Calculated properties

Σ27(115) copper grain boundary with oxygen occupying interstice 1 by HSE06 (on a learned potential's structure, mesh ang: 32) => average segregation energy per defect -0.83 eV
substitutional B on Si site 2 of plane 3, with 4 Si nearest neighbors, in sample 22 of an amorphous Ti$_{0.50}$Si$_{0.50}$ contact to Si by HSE06+SOC => segregation energy relative to the bulk -0.63 eV, change in n-type Schottky barrier height 0.646 eV